With r²SCAN, we obtain for La2Cu2Zn intermetallic [C2/c] a CIELAB lightness L* of 85, a color coordinate a* of -3, a b* of 9 and a chroma in the CIE L*a*b* colour space of 9.

Calculations on Y4RuSe2 (yttrium ruthenium selenide) [Cmcm] with r2SCAN+rVV10 yield a CIELAB lightness L* of 69, a color coordinate a* of 1, a b* of 5 and a chroma in the CIE L*a*b* colour space of 5.

With r²SCAN, we obtain for Pd13Tl9 intermetallic [P-3m1] a CIELAB lightness L* of 81, a color coordinate a* of 1, a b* of 7 and a chroma in the CIE L*a*b* colour space of 7.

Calculations on Sr3Ga2Ge2 (strontium gallium germanide) [C2/m] with r²SCAN yield a CIELAB lightness L* of 70, a color coordinate a* of -2, a b* of -3 and a chroma in the CIE L*a*b* colour space of 3.

With r²SCAN, we obtain for Y4Ir7Si6 (yttrium iridium silicide) [Im-3m] a CIELAB lightness L* of 75, a color coordinate a* of -4, a b* of -2 and a chroma in the CIE L*a*b* colour space of 4.

Calculations on ScRhP [P-62m] with r²SCAN yield a CIELAB lightness L* of 71, a color coordinate a* of 2, a b* of -2 and a chroma in the CIE L*a*b* colour space of 2.

Calculations on Dy [R-3m] with r²SCAN yield a CIELAB lightness L* of 79, a color coordinate a* of 1, a b* of -1 and a chroma in the CIE L*a*b* colour space of 2.

Calculations on YAg2Al3 [P6/mmm] with r²SCAN yield a CIELAB lightness L* of 82, a color coordinate a* of -2, a b* of 3 and a chroma in the CIE L*a*b* colour space of 4.

Calculations on Rh5Zn2GaB2 (rhodium zinc gallium boride) [P4/mbm] with r²SCAN yield a CIELAB lightness L* of 74, a color coordinate a* of 1, a b* of 0.00 and a chroma in the CIE L*a*b* colour space of 1.

Calculations on V2AuN (vanadium gold nitride) [R-3m] with r²SCAN yield a CIELAB lightness L* of 81, a color coordinate a* of -3, a b* of 1 and a chroma in the CIE L*a*b* colour space of 4.

Calculations on SrRhAgAs (strontium rhodium silver arsenide) [P4/nmm] with r²SCAN yield a CIELAB lightness L* of 74, a color coordinate a* of -2, a b* of 7 and a chroma in the CIE L*a*b* colour space of 7.

With r²SCAN, we obtain for NbVMoRu intermetallic [F-43m] a CIELAB lightness L* of 83, a color coordinate a* of 1, a b* of -2 and a chroma in the CIE L*a*b* colour space of 2.